DFT results

zinc-blende BeSe, temperature: 300; HSE06 hybrid DFT; κ_ph at 300 K along the most thermally conductive direction, from the BTE at the HSE06 level: 109.42 W/(m K); average isotopically pure lattice thermal conductivity at 300 K (BTE, HSE06): 279.07 W/(m K); relative contribution of four-phonon processes to the scattering of heat-carrying modes at 300 K, from the Boltzmann transport equation with HSE06: 7.9 %; HSE06 BTE mean free path Λ_50 at 50% thermal conductivity accumulation at 300 K: 138.6 nm; κ_lat (a axis, 300 K, HSE06 BTE): 109.42 W/(m K); bb component of the lattice thermal conductivity tensor at 300 K (BTE with HSE06 force constants): 109.42 W/(m K)
MgZnGe₂As₄ (I-4, No. 82), wavelength: 670, thickness: 2500, diameter: 30, bias: 5, gap: HSE06, bands: semilocal; AMSET (on r2SCAN's bands); μ_e in the photodiode: 5074.0 cm²/Vs; photodiode hole mobility μ_h: 427.9 cm²/Vs
Mg2AlN2 (P-3m1), spin-orbit: if heavy; r2SCAN with the coupling to phonons; electronic heat capacity coefficient calculated with r2SCAN, after any correction for spin-orbit interaction: 2.34 mJ/(mol K²)
Ba2TbInSe5 (Cmc21); r2SCAN+rVV10; G: 23 GPa; elastic modulus (E): 58 GPa